Calculated properties

Calculations on a (10-10) slab of hcp Ni (17.2 Å film) with PBE yield a mean distance to the nearest neighbour of 2.459 Å, a distance between the film's outermost nuclei of 15.55 Å and a shortest distance between two atoms of 2.409 Å.
Calculations on a (100) slab of orthorhombic Nb2VN3 (Pmn2_1) (8.7 Å film) with PBE yield a mean distance to the nearest neighbour of 2.081 Å, a distance between the film's outermost nuclei of 7.213 Å and a shortest distance between two atoms of 1.937 Å.
Calculations on a (100) slab of monoclinic ZrTa2Ga9 (C2/m) (13.8 Å film) with PBEsol yield a mean distance to the nearest neighbour of 2.644 Å, a distance between the film's outermost nuclei of 12.09 Å and a shortest distance between two atoms of 2.521 Å.
With PBEsol, we obtain for a (10-10) slab of trigonal Sn3SeTe2 (P-3m1) (15.1 Å film) a mean distance to the nearest neighbour of 2.938 Å, a distance between the film's outermost nuclei of 13.98 Å and a shortest distance between two atoms of 2.787 Å.